* tetragonal SrKCs2F5 [#107]: r2SCAN E_form -3.22 eV/atom